r²SCAN+rVV10 predicts that RbAgPb<sub>2</sub>Cl<sub>7</sub> in #119 has an Ag–Cl nearest-neighbor distance of 2.72 angstrom, a Pb–Cl nearest-neighbor distance of 2.73 angstrom and a Rb–Cl nearest-neighbor distance of 3.60 angstrom.

r²SCAN+rVV10 shifted to the HSE06 gap gives AgMn(IO3)3 in P-1 an index of refraction at 589 nm for light polarized almost perpendicular to the ac-plane of 2.09, an index of refraction at 589 nm for light polarized 28° from the c-axis of 2.19 and a real part of the refractive index at 589 nm with the electric field 28° off the a axis of 2.20.

r²SCAN+U predicts that Tl<sub>2</sub>SrFe<sub>3</sub>F<sub>12</sub> in #12 has a heat of formation of -2.75 eV per atom.

r²SCAN+rVV10 predicts that C9H4N3OSTl in P2_1/c, #14 has a mean Bader basin volume V<sub>Bader</sub> of Tl of 30.0 Å³, a mean Bader basin volume V<sub>Bader</sub> of C of 10.0 Å³, a mean Bader basin volume V<sub>Bader</sub> of O of 13.9 Å³, a mean Bader basin volume V<sub>Bader</sub> of N of 15.8 Å³, a mean Bader basin volume V<sub>Bader</sub> of H of 6.9 Å³ and a mean Bader basin volume V<sub>Bader</sub> of S of 27.5 Å³.